Q: What does r2SCAN+D4+SOC give for CdSiF6 [R-3]?
A: The electron effective mass m* is 0.60 m₀.

Task: estimate the r2SCAN meta-GGA result for Cd2PbSe3 [Imm2].
Answer: electron effective mass m* 0.40 m₀

Q: What does DFT (PBEsol) give for Ga2MgSe2Te2 [C2]?
A: The electron effective mass m* is 0.17 m₀.

Task: estimate the DFT-LDA result for LiNbPtZn [F-43m].
Answer: electron effective mass m* 0.20 m₀

Task: estimate the PBEsol+D3(BJ) result for AgSbO2 [C2/c].
Answer: electron effective mass m* 0.85 m₀

Task: estimate the DFT (PBEsol) result for PbCs2Cl2At2 [I4/mmm].
Answer: electron effective mass m* 0.31 m₀

Task: estimate the r2SCAN meta-GGA result for ScCsSe2 [R-3m].
Answer: electron effective mass m* 0.56 m₀

Task: estimate the DFT (PBEsol) result for ordered Ga0.375Al0.625Sb [R3m].
Answer: electron effective mass m* 0.04 m₀

Q: What does MS0 give for Al2CuLiS4 [I-4]?
A: The electron effective mass m* is 0.43 m₀.

Task: estimate the r2SCAN+rVV10 result for Pt2HfS3Se3 [P3m1].
Answer: electron effective mass m* 0.43 m₀

Task: estimate the r2SCAN meta-GGA result for GaAl2InSb4 [I-4] (remark: doubtful).
Answer: electron effective mass m* 0.16 m₀

Q: What does DFT-LDA give for SrMg2Zr3N6 [C2/m] (remark: doubtful)?
A: The electron effective mass m* is 0.32 m₀.

Task: estimate the optB88-vdW result for Sn3TiS3Se5 [P3m1] (remark: doubtful).
Answer: electron effective mass m* 0.62 m₀

Task: estimate the vdW-DF3-opt2 result for ordered AlP0.8As0.2 [Imm2] (remark: doubtful).
Answer: electron effective mass m* 0.32 m₀

Q: What does HSE06 hybrid DFT give for In2HgCu2Se5 [Cm]?
A: The electron effective mass m* is 0.06 m₀.

Task: estimate the mBJ result for SrCO3 (strontium carbonate) [Ama2].
Answer: electron effective mass m* 2.09 m₀